DFT results

PBEsol gives Ba3GeS4 (space group P4/mmm) (on the lattice of Ba3SnS4) a hole effective mass (harmonic mean over directions) of 0.383 m_e. r²SCAN+D3(BJ) gives C₁₆H₁₀HgN₄O₂ (space group P-1) (at p = 4 GPa) a hole effective mass (harmonic mean over directions) of 1.266 m_e. r2SCAN predicts that the yttrium lutetium aluminum oxide YLuAl₂O₆ (space group P4/mmm) has a hole effective mass (harmonic mean over directions) of 0.750 m_e. r2SCAN predicts that InGa₄P₂As₃ (space group Imm2) (biaxial ε∥ = -1.5%, (001) plane) has a hole effective mass (harmonic mean over directions) of 0.165 m_e, an E_strain of 4.124 meV atom⁻¹ and a half-trace of the in-plane stress tensor (compression negative) of -1.927 GPa. HSE06 gives Li₂CdGeS₄ (space group I-42m) (remark: doubtful) a hole effective mass (harmonic mean over directions) of 0.703 m_e. r2SCAN gives KHSO₃ (space group P-1) (remark: doubtful) a hole effective mass (harmonic mean over directions) of 4.456 m_e. BEEF-vdW gives the yttrium scandium aluminum nitride YSc₃AlN₅ (space group Imm2) a hole effective mass (harmonic mean over directions) of 0.389 m_e. BEEF-vdW gives the scandium selenide Sc₂Se₃ (space group Fddd) a hole effective mass (harmonic mean over directions) of 0.347 m_e. AM05 gives hexagonal WO₃ (space group P6/mmm) (remark: doubtful) a hole effective mass (harmonic mean over directions) of 1.804 m_e. r2SCAN predicts that orthorhombic BaCu₂Se₂ (biaxial ε∥ = +2.4%, (001) plane) has a hole effective mass (harmonic mean over directions) of 0.441 m_e, an E_strain of 7.869 meV atom⁻¹ and a half-trace of the in-plane stress tensor (compression negative) of 2.380 GPa. mTASK gives SrMg₅Bi₄ intermetallic (space group P-3m1) a hole effective mass (harmonic mean over directions) of 0.214 m_e. EV93 predicts that SO2 (space group Aea2) (at 6 GPa) has a hole effective mass (harmonic mean over directions) of 1.559 m_e.